{"formula": "Co(0001) with adsorbed AlH2(N(CH3)3)", "xc": "rev-vdW-DF2", "nearest-neighbour Al_ads–Co_surf distance [Å]": 2.30, "nearest-neighbour H_ads–Co_surf distance [Å]": 1.61, "length of the Al–N bond in the adsorbed state [Å]": 2.00, "length of the C–N bond in the adsorbed state [Å]": 1.49, "length of the Al–H bond in the adsorbed state [Å]": 1.82}
{"formula": "adsorbed Al(C2H5)2F on Al/Co-terminated CoAl(110)", "xc": "rev-vdW-DF2", "remark": "some starts fell apart, so it may be short-lived", "nearest-neighbour Al_ads–Co_surf distance [Å]": 2.42, "minimum Al(ads)-Al(surf) bond distance [Å]": 2.69, "nearest-neighbour C_ads–Co_surf distance [Å]": 2.17, "nearest-neighbour F_ads–Al_surf distance [Å]": 1.93, "longest intra-adsorbate Al-C bond length [Å]": 2.25, "internal C-C bond length of the adsorbate [Å]": 1.54}
{"formula": "AlEt3 adsorbed on bare CoSi2(111), ending in a Si-Co-Si trilayer", "case": "adsorbed without dissociation, 0.91/nm²", "xc": "rev-vdW-DF2", "remark": "at best metastable, as a reacted form is lower in r2SCAN+rVV10", "shortest interfacial Al-Co bond, adsorbate Al to substrate Co [Å]": 2.58}